Relaxed structures from a DFT study of the aqueous cleavage of the Sn-N bond of SnF3-NHSn(OH)3 (a cluster model of the oxidised surface of a nitride of Sn) by acid hydrolysis with H3O⁺; 3 further explicit waters, hydrolysis

They can include metastable forms and fragments. Learned potentials proposed many of the starting structures.

The reactants' complex (3 F, 13 H, 1 N, 7 O and 2 Sn atoms, charge +1, singlet), relaxed in B3LYP-D4 in a continuum of water:
26
pbc="F F F"
O -1.6 1.326 0.232
Sn -1.048 -0.64 0.23
O -1.7 -1.228 2.028
O -3.06 -1.198 -0.576
N 0.978 -0.274 0.949
Sn 2.234 1.331 0.256
F 3.291 2.801 -0.551
F 2.551 2.013 2.098
F 3.83 0.143 0.267
O 1.783 0.706 -1.756
O -0.555 -2.822 -0.049
O -0.467 -0.449 -1.709
O 0.54 2.651 0.06
H -2.119 1.557 1.02
H -2.65 -1.059 2.138
H -3.357 -2.108 -0.392
H -0.517 -1.272 -2.22
H 0.245 -3.026 -0.566
H 1.515 -1.138 0.801
H 1.818 1.414 -2.423
H -0.493 -3.338 0.775
H 0.914 -0.169 1.969
H 0.869 0.224 -1.85
H -3.166 -1.065 -1.536
H -0.391 2.193 0.159
H 0.555 3.428 0.646

The products' complex (3 F, 13 H, 1 N, 7 O and 2 Sn atoms, charge +1, singlet), relaxed in B3LYP-D4 in a continuum of water:
26
pbc="F F F"
O -1.028 -0.878 1.3
Sn -1.819 -0.09 -0.358
O -0.724 1.438 -1.054
O -3.428 -0.864 -1.202
N -3.105 1.344 0.694
Sn 2.862 -0.021 0.253
F 4.129 -1.544 0.438
F 3.579 0.812 1.906
F 4.085 1.066 -0.878
O 1.516 -1.12 1.52
O -0.527 -1.396 -1.491
O 1.462 1.611 0.314
O 1.909 -0.806 -1.352
H -1.41 -0.542 2.129
H -0.448 1.306 -1.978
H -3.201 -1.557 -1.844
H -2.558 1.976 1.292
H -3.797 0.875 1.289
H -3.62 1.926 0.023
H 1.697 -2.074 1.577
H -0.633 -2.35 -1.332
H 0.49 -1.169 -1.425
H 1.231 1.95 1.195
H 0.605 1.553 -0.236
H 0.504 -1.008 1.41
H 2.229 -0.438 -2.191
